First-principles data

compound & symmetry & functional & energy width ΔE of the hyperbolic window [eV] & absorptive part ε$_{2}$ of the interband dielectric function averaged from 800 to 2500 nm \\
\hline
Ba-Au-Zn compound Ba$_{3}$Au$_{3}$Zn$_{8}$ & No. 12 & r²SCAN & 0.00 & 48 \\
Mg-Ir-Cu compound Mg$_{4}$IrCu$_{2}$ & No. 166 & r²SCAN & 0.00 & 30 \\